Computed values

When Ti2MoWGe4Si4 (space group C222) is calculated with WC, the near-Fermi-level density of states (DOS, window half-width ≈ 0.4 eV) is 0.377 states/eV per atom.

We ran LDA on monoclinic AlGaTa$_2$ (space group C2, #5) and found that its near-Fermi-level density of states (DOS, window half-width ≈ 0.4 eV) is 0.452 states/eV per atom.

When tetragonal Al$_3$Ga$_3$Ni$_2$Ru$_4$ (space group I4/mmm, #139) is calculated with PBEsol, the near-Fermi-level density of states (DOS, window half-width ≈ 0.4 eV) is 0.582 states/eV per atom, the VRH shear modulus G is 99.23 GPa, the E$_{Hill}$ is 256.1 GPa, the highest phonon frequency at q = 0 for the cell used in the calculation is 326.0 cm-1, the enthalpy of mixing ΔH$_{mix}$ from the P4/mmm end members Ru$_2$NiAl$_3$ and Ru$_2$NiGa$_3$ is -1.186 meV atom⁻¹ and the ν$_H$ is 0.290.

When monoclinic Fe$_3$MnNi$_2$Pt$_6$ (space group C2/m, #12) is calculated with HSE06 (remark: not the ground state), the near-Fermi-level density of states (DOS, window half-width ≈ 0.4 eV) is 0.320 states/eV per atom, the spin polarization P close to the Fermi level is -36.97 %, the maximum spin magnetic moment on a single atom is 4.314 μB and the enthalpy of mixing ΔH$_{mix}$ from the Cmmm end members FePt$_2$Ni and FePt$_2$Mn is 0.516 meV atom⁻¹.

When ZrNi6P4 (space group P-6m2) is calculated with rVV10, the near-Fermi-level density of states (DOS, window half-width ≈ 0.4 eV) is 0.650 states/eV per atom.

When trigonal C$_6$NbTa$_4$V (space group P3m1, #156) is calculated with PBEsol, the near-Fermi-level density of states (DOS, window half-width ≈ 0.4 eV) is 0.362 states/eV per atom, the VRH shear modulus G is 221.9 GPa, the E$_{Hill}$ is 544.8 GPa, the elastic stiffness coefficient c$_{11}$ is 616.8 GPa, the elastic stiffness coefficient c$_{12}$ is 171.1 GPa and the elastic stiffness coefficient c$_{13}$ is 215.2 GPa.

We ran mBEEF on orthorhombic Ag$_3$AuCa$_4$Sb$_4$ (space group Imm2, #44) and found that its near-Fermi-level density of states (DOS, window half-width ≈ 0.4 eV) is 0.114 states/eV per atom.

When tetragonal La$_2$N$_2$Zn (space group I4/mmm, #139) is calculated with TASK, the near-Fermi-level density of states (DOS, window half-width ≈ 0.4 eV) is 0.294 states/eV per atom.

When orthorhombic CoMg$_4$NiSc$_4$ (space group Cmmm, #65) is calculated with HSE06, the near-Fermi-level density of states (DOS, window half-width ≈ 0.4 eV) is 0.363 states/eV per atom, the spin polarization P close to the Fermi level is 9.80 %, the highest phonon frequency at q = 0 for the cell used in the calculation is 270.1 cm-1, the maximum spin magnetic moment on a single atom is 1.813 μB and the enthalpy of mixing ΔH$_{mix}$ from the I4/mmm end members Mg$_2$Sc$_2$Co and Mg$_2$Sc$_2$Ni is -5.496 meV atom⁻¹.

When orthorhombic Cu$_2$O$_3$Sr (space group Pmmn, #59) (-0.5% uniaxial deformation along [001]) is calculated with HSE12s, the near-Fermi-level density of states (DOS, window half-width ≈ 0.4 eV) is 0.239 states/eV per atom, the elastic strain energy is 0.116 meV atom⁻¹ and the uniaxial tensile stress (negative in compression) is -0.530 GPa.

When trigonal Ge$_4$S$_3$Se$_3$Te$_2$ (space group P3m1, #156) is calculated with HISS, the near-Fermi-level density of states (DOS, window half-width ≈ 0.4 eV) is 0.307 states/eV per atom.

We ran optPBE-vdW on CSi3 (space group P2/m) and found that its near-Fermi-level density of states (DOS, window half-width ≈ 0.4 eV) is 0.140 states/eV per atom and its highest phonon frequency at q = 0 for the cell used in the calculation is 762.3 cm-1.

When orthorhombic AlBaGe$_2$Ni (space group F222, #22) is calculated with BEEF-vdW, the near-Fermi-level density of states (DOS, window half-width ≈ 0.4 eV) is 0.420 states/eV per atom and the enthalpy of mixing ΔH$_{mix}$ from the I4/mmm end members BaAl$_2$Ge$_2$ and BaNi$_2$Ge$_2$ is 24.54 meV atom⁻¹.

When Zr3TiP2Se4 (space group Pm) is calculated with LDA, the near-Fermi-level density of states (DOS, window half-width ≈ 0.4 eV) is 0.382 states/eV per atom.

We ran OFR2 on tetragonal Al$_4$CuIr (space group P4/mcc, #124) and found that its near-Fermi-level density of states (DOS, window half-width ≈ 0.4 eV) is 0.382 states/eV per atom.

We ran SCAN+rVV10 on Hf6Te3Se (space group Amm2) and found that its near-Fermi-level density of states (DOS, window half-width ≈ 0.4 eV) is 0.479 states/eV per atom and its enthalpy of mixing ΔH$_{mix}$ from the I4/mmm end members Hf$_3$Te$_2$ and Hf$_3$Se$_2$ is 8.284 meV atom⁻¹.